According to transition-state theory on rev-vdW-DF2//r²SCAN+rVV10, the reaction [C6H6N]* + MoCl5 → Cl* + [C6H6N]MoCl4 at a full inhibitor layer of aniline (bound by aniline + OH* → C6H6N* + H2O; 4.2 per nm²) on a-HfO<sub>2</sub> slab with 6.7 surface OH per nm² (1.19 nm² surface unit cell, gas-phase pressure of 10 Pa) (remark: not checked against measurements; from a constrained structure, not a true saddle; one patch of a glass that a learned potential made; with estimated vibrations) has a log10 of the backward rate constant (s⁻¹) at 400 °C of -3.5 and a log10 of the reaction probability at 400 °C of -10.4. According to transition-state theory on r²SCAN+rVV10, the reaction FC6H4NH2 → C6H5FN* + H* (by N-H scission, opening one of the surface's Si-N bonds) on non-crystalline Si<sub>3</sub>N<sub>4</sub> with 4.3 surface NH<sub>2</sub> and 4.3 surface NH per square nanometer (1.16 nm² surface unit cell, gas-phase pressure of 10 Pa) (remark: this method missed its lab check on sticking probabilities; a lower path may exist; its edge-sharing tetrahedra may be unusually reactive; one patch of a glass that a learned potential made; the slab has a lower form) has a log10 of the backward rate constant (s⁻¹) at 250 °C of 0.1. At the transition-state theory on ωB97M-V//r²SCAN+rVV10 level, the reaction O-H* + Ru(C6H6)(chd) → O-Ru(C6H6)(chd·H)* (Ru(C6H6)(chd) = (benzene)(1,3-cyclohexadiene)ruthenium) on amorphous Al2O3 with 7.2 OH per nm² (1.11 nm² cell, gas at 10 Pa) (remark: r2SCAN+rVV10 missed its lab check on sticking probabilities; a lower path may exist; one patch of a glass that a learned potential made; other bonds change too; the slab has a lower form) shows a log10 of the backward rate constant (s⁻¹) at 250 °C of 5.9. According to transition-state theory on r²SCAN+rVV10, the reaction MoO2Cl2 → MoO2Cl2* (between the inhibitors) at a full inhibitor layer of butanethiol (bound by BuSH → C4H9S* + ½ H2; 5.7 per nm²), less one molecule per cell, on clean Ru(0001) surface (1.57 nm² surface unit cell, gas-phase pressure of 10 Pa) (remark: not checked against measurements; from a constrained structure, not a true saddle; the top may be a constrained point on the way into the layer; with estimated vibrations) has a log10 of the backward rate constant (s⁻¹) at 400 °C of -6.1 and a log10 of the reaction probability at 400 °C of -1.8. At the transition-state theory on optB88-vdW//r²SCAN+rVV10 level, the reaction [C3H7O]* + Mo(CO)6 → [C3H7O]Mo(CO)5* + CO at a full inhibitor layer of isopropanol (bound by iPrOH → C3H7O* + ½ H2; 4.0 per nm²), less one molecule per cell, on clean W(110) surface (1.48 nm² surface unit cell, gas-phase pressure of 10 Pa) (remark: not checked against measurements; from a constrained structure, not a true saddle; other bonds change too; the top may be a constrained point on the way into the layer; with estimated vibrations) shows a log10 of the backward rate constant (s⁻¹) at 250 °C of -15.3. According to transition-state theory on optB88-vdW//r²SCAN+rVV10, the reaction [C4H9S]* + ZrCl4 → Cl* + [C4H9S]ZrCl3 at a full inhibitor layer of butanethiol (bound by BuSH → C4H9S* + ½ H2; 5.6 per nm²) on TiN (100), bare (1.78 nm² surface unit cell, gas-phase pressure of 10 Pa) (remark: not checked against measurements; from a constrained structure, not a true saddle; in the adsorbed product the ligand only bridges to the surface; other bonds change too; the reference layer relaxed to a lower form; the top may be a constrained point on the way into the layer; with estimated vibrations) has a log10 of the backward rate constant (s⁻¹) at 250 °C of -3.8. According to transition-state theory on optB88-vdW//r²SCAN+rVV10, the reaction [C5H7O2]* + HfCp(NMe2)3 → NMe2* + [C5H7O2]Hf(C5H5)(NMe2)2* (HfCp(NMe2)3 = (cyclopentadienyl)tris(dimethylamido)hafnium) at a full inhibitor layer of acetylacetone (enol) (bound by Hacac → C5H7O2* + ½ H2; 2.7 per nm²), less one molecule per cell, on clean Cu(111) surface (1.48 nm² surface unit cell, gas-phase pressure of 10 Pa) (remark: not checked against measurements; a product has no bond to the surface, and might desorb; an unconfirmed saddle; with estimated vibrations) has a log10 of the backward rate constant (s⁻¹) at 250 °C of -2.2. According to transition-state theory on r²SCAN+rVV10, the reaction Ru(C6H6)(chd) → C12H13Ru* + H* (by C-H scission; Ru(C6H6)(chd) = (benzene)(1,3-cyclohexadiene)ruthenium) on clean Mo(110) surface (1.12 nm² surface unit cell, gas-phase pressure of 10 Pa) (remark: this method missed its lab check on sticking probabilities) has a log10 of the backward rate constant (s⁻¹) at 250 °C of -2.0 and a log10 of the reaction probability at 250 °C of 0.0. At the transition-state theory on HSE06-D3(BJ)//r²SCAN+rVV10 level, the reaction O-H* + Hf(NMe2)4 → O-Hf(NMe2)3* + HNMe2 (Hf(NMe2)4 = tetrakis(dimethylamido)hafnium) at a full inhibitor layer of 2,2,6,6-tetramethyl-3,5-heptanedione (enol) (bound by Hthd + OH* → C11H19O2* + H2O; 1.4 per nm²), less one molecule per cell, on amorphous SiO2 with 4.1 OH per nm² (1.45 nm² cell, gas at 10 Pa) (remark: not checked against measurements; from a constrained structure, not a true saddle; one patch of a glass that a learned potential made; other bonds change too; the slab has a lower form; with estimated vibrations) shows a log10 of the backward rate constant (s⁻¹) at 250 °C of -11.4.